Simulation summary

Within DFT-PBEsol, triclinic Cu₁₀Sn₅Te₁₃I₂ in P1, no. 1 (short dopant–dopant distance) (remark: doubtful: the reference from which the result counts may be unsound) is found to have an E(pair) − E(isolated defects) of 0.202 eV. orthorhombic HfW₂MoSi₇As in Amm2, no. 38 (mid pair) was studied in r2SCAN+rVV10 (remark: doubtful: the reference from which the result counts may be unsound), where its E(pair) − E(isolated defects) equals 0.043 eV. Within BEEF-vdW, monoclinic ZnIn₅As₅Sb in C2, no. 5 (short dopant–dopant distance) (remark: doubtful: it includes the strain energy of another functional's geometry) is found to have an E(pair) − E(isolated defects) of -0.042 eV. monoclinic Cd₄Zn₃SeS₆ in C2, no. 5 (short dopant–dopant distance) was studied in PET-MAD-S 1.6+D3(BJ) (machine-learned potential), where its E(pair) − E(isolated defects) equals -0.011 eV. orthorhombic Mg₈PSe₇ in Imma, no. 74 (mid pair) was studied in PBEsol+D3(BJ) (remark: doubtful: it includes the strain energy of another functional's geometry), where its E(pair) − E(isolated defects) equals -0.048 eV. triclinic Hg₂Sb₁₂Se₇Te₁₄ in P1, no. 1 (short dopant–dopant distance) was studied in optB88-vdW (remark: doubtful: it includes the strain energy of another functional's geometry), where its E(pair) − E(isolated defects) equals 0.025 eV. Within DFT-PBEsol, Au4MgIn7 in Fd-3m (far pair) (remark: doubtful) is found to have an E(pair) − E(isolated defects) of 0.058 eV. Within HSE12s, triclinic Cs₄Al₄AsTe₇ in P1, no. 1 (far configuration) (remark: doubtful: it includes the strain energy of another functional's geometry) is found to have an E(pair) − E(isolated defects) of 0.011 eV. Within GAM, rhombohedral Bi₈Se₅Cl in R3m, no. 160 (mid pair) (remark: doubtful: it includes the strain energy of another functional's geometry) is found to have an E(pair) − E(isolated defects) of 0.409 eV. Hg7ZnAsTe7 in P1 (close pair) was studied in DFT-r2SCAN (remark: doubtful: the reference from which the result counts may be unsound), where its E(pair) − E(isolated defects) equals 0.027 eV. trigonal Ta₅CdSe₁₂ in P31m, no. 157 (far configuration) was studied in r2SCAN+D3(BJ) (remark: doubtful: it includes the strain energy of another functional's geometry), where its E(pair) − E(isolated defects) equals -0.231 eV. Ta16Ru2C9 in R3m (far pair) was studied in r2SCAN+SOC (remark: doubtful: it includes the strain energy of another functional's geometry), where its E(pair) − E(isolated defects) equals -0.011 eV. Within TM, monoclinic Li₅PbNb₂O₈ in P2, no. 3 (far configuration) (remark: doubtful: it includes the strain energy of another functional's geometry) is found to have an E(pair) − E(isolated defects) of -0.628 eV. Within MACE-MPA-0 (machine-learned potential), orthorhombic La₄Ni₃CO₇ in Immm, no. 71 (far configuration) is found to have an E(pair) − E(isolated defects) of 0.393 eV. Within DFT-r2SCAN, monoclinic Zr₆NiSi₅ in C2/m, no. 12 (short dopant–dopant distance) (remark: doubtful) is found to have an E(pair) − E(isolated defects) of 1.111 eV. Within DFT-HSE06, monoclinic Ru₈PtRh₃ in C2, no. 5 (far configuration) (remark: doubtful: it includes the strain energy of another functional's geometry) is found to have an E(pair) − E(isolated defects) of 0.167 eV.